{"formula": "alpha-quartz GeO2", "sg": "P3121", "case": "vacancy of O next to interstitial H, charge 0, spin 1/2, about C1 symmetry, nucleus: O with 2 Ge at 1.73 to 1.78 Å, 3.97 Å from the atom with the most spin", "xc": "hybrid DFT (HSE06)", "remark": "this charge is never the stable one", "smallest-magnitude principal value of the ¹⁷O hyperfine tensor [MHz]": -51.8, "principal component of A(¹⁷O) with the second-largest magnitude [MHz]": -52.6, "oxygen-17 hyperfine interaction tensor eigenvalue farthest from zero [MHz]": -83.6, "core spin-polarisation contribution to A_iso(¹⁷O) [MHz]": 7.47}
{"formula": "β-Ga2O3", "sg": "C2/m", "case": "Fe on Ga's site, charge +1, spin 2, on the Ga site with 6 O at a mean 2.00 Å, about C1 symmetry, nucleus: O with 1 Fe at 1.84 Å and 2 Ga at 1.90 to 2.06 Å, 1.84 Å from the atom with the most spin", "xc": "hybrid DFT (HSE06)", "remark": "the ground state is unsure", "smallest-magnitude principal value of the ¹⁷O hyperfine tensor [MHz]": 1.42, "principal component of A(¹⁷O) with the second-largest magnitude [MHz]": -8.68, "oxygen-17 hyperfine interaction tensor eigenvalue farthest from zero [MHz]": -14.1, "core spin-polarisation contribution to A_iso(¹⁷O) [MHz]": 1.06}
{"formula": "monoclinic HfO2", "sg": "P21/c, no. 14", "case": "Mn_{Hf}, charge +1, spin 2, about C1 symmetry, nucleus: O with 3 Hf at 2.14 to 2.19 Å, 2.87 Å from the atom with the most spin", "xc": "hybrid DFT (HSE06)", "remark": "the ground state is unsure", "smallest-magnitude principal value of the ¹⁷O hyperfine tensor [MHz]": 16.9, "principal component of A(¹⁷O) with the second-largest magnitude [MHz]": 17.0, "oxygen-17 hyperfine interaction tensor eigenvalue farthest from zero [MHz]": -72.1, "core spin-polarisation contribution to A_iso(¹⁷O) [MHz]": 25.1}
{"formula": "InGaZnO4", "sg": "P2/m", "case": "Tc on Ga's site, Ga and Zn ordered in rows, charge +3, spin 1/2, about Cs symmetry, nucleus: O with 1 Tc at 1.78 Å and 2 Zn at 2.12 Å, 1.78 Å from the atom with the most spin", "xc": "hybrid DFT (HSE06)", "smallest-magnitude principal value of the ¹⁷O hyperfine tensor [MHz]": 13.3, "principal component of A(¹⁷O) with the second-largest magnitude [MHz]": 13.8, "oxygen-17 hyperfine interaction tensor eigenvalue farthest from zero [MHz]": -60.8, "core spin-polarisation contribution to A_iso(¹⁷O) [MHz]": 18.4}